Calculations on tetragonal (P42/nmc) Hf0.5Zr0.5O2 with Se on 3.12% of the anion sites (unstressed, disorder represented by a single Hf16Zr16O62Se2 quasirandom cell) with r2SCAN+rVV10 (remark: the tetragonal cell is distorted, and is tetragonal only on average) yield an effective CN of Se of 3.9 and an average bond length l_av of Se of 2.641 Å.

With HSE06 ΔSCF, we obtain for an In atom (bonded to 6 O at 2.12 to 2.41 Å; 6.0 Å into the amorphous InGaZn4O7 from the interface) in a stack of amorphous HfO2 on amorphous InGaZn4O7 (remark: atoms' shifts narrowly missed their lab check; one small model of the interface) an In 3d chemical shift from the average binding energy in the bulk-like region of the amorphous InGaZn4O7 of 0.26 eV.